Computed values

The initial uptake of tetrakis(dimethylamido)titanium after the inhibitor aniline (100 Pa; a layer with a one-molecule gap in each cell wherever it stays) on bare Ru(0001) vs. a-SiO2 (4.1 OH/nm²) (precursor partial pressure 10 Pa) was studied in transition-state theory on optB88-vdW//r²SCAN+rVV10 (no better than guessing on published processes) (remark: r2SCAN+rVV10 missed its lab check on sticking probabilities; first steps on ideal surfaces, not a film's selectivity; one patch of a glass that a learned potential made; the slab has a lower form; this approach missed its lab check on selectivity; uptake on Ru(0001) may be too high; uptake on SiO2 may be too high), where its log10 of the uptake rate ratio of Ru(0001) to SiO2 at 150 °C equals 0.0, its log10 of the uptake rate ratio of Ru(0001) to SiO2 at 250 °C equals 0.0 and its log10 of the uptake rate ratio of Ru(0001) to SiO2 at 350 °C equals 0.0.